Calculations on Hf6MgO16Y2 (space group #148) with HSE06 hybrid DFT yield a calculated E_g^dir of 5.93 eV and a calculated band-gap energy (incl. SOC) of 5.90 eV. Calculations on BiNbO7PbZr (space group #76) with r2SCANh yield a calculated E_g^dir of 3.64 eV, a calculated band-gap energy (incl. SOC) of 3.44 eV, a D_calc of 7.45 g cm⁻³ and an energy relative to competing phases of 28 meV atom⁻¹. With HSE06 hybrid DFT, we obtain for O44Sn23 (space group #10) a calculated E_g^dir of 1.85 eV. Calculations on InMoNbTe4 (space group #57) with HSE06 hybrid DFT yield a calculated E_g^dir of 0.51 eV, a D_calc of 6.61 g cm⁻³ and an energy relative to competing phases of 76 meV atom⁻¹. Calculations on AlITe (space group #62) with HSE06 hybrid DFT yield a calculated E_g^dir of 2.32 eV. With HSE06 hybrid DFT, we obtain for Hg2NbO6Sb (space group #5) a calculated E_g^dir of 3.15 eV, a calculated band-gap energy (incl. SOC) of 3.16 eV, a D_calc of 6.52 g cm⁻³ and an energy relative to competing phases of 54 meV atom⁻¹. With HSE06 hybrid DFT, we obtain for Ca2O4Sn (space group #55) a calculated E_g^dir of 4.61 eV, a D_calc of 4.79 g cm⁻³ and an energy relative to competing phases of -24 meV atom⁻¹. As measured, it has a band gap of 5.05 eV. Calculations on Ge3O8Si (space group #65) with HSE06 hybrid DFT yield a calculated E_g^dir of 4.44 eV and a calculated band-gap energy (incl. SOC) of 4.44 eV.